{"compound": "Ni", "space_group": "Fm-3m, cubic", "system": "Cd solute atom at the (111) surface, unreconstructed, with the B step (close-packed, with a triangular microfacet), on the vicinal (332) surface with terraces 11.3 Å wide, one Cd per 7.3 Å of step, with Cd in place of a step-edge Ni atom", "method": "DFT-PBEsol", "μ(Cd) [μ_B]": 0.0}